DFT results

Within r²SCAN, a Zn atom (bonded to 4 O at 1.94 to 1.99 Å) in a-InGaZnO (In:Ga:Zn = 1:1:4) (defect-free quenched configuration #1) (remark: such values missed their lab check; a learned potential made the glass) is found to have a ⁶⁷Zn quadrupole coupling C_Q (eQV_zz/h) of 14.8 MHz and an electric field gradient asymmetry parameter of 0.79.

Within r²SCAN with semicore states, a Zn atom (bonded to 4 O at 1.92 to 2.13 Å) in InGaZnO$_{4}$ (amorphous) (defect-free quenched configuration #8) (remark: such values missed their lab check; a learned potential made the glass) is found to have a ⁶⁷Zn quadrupole coupling C_Q (eQV_zz/h) of 32.0 MHz.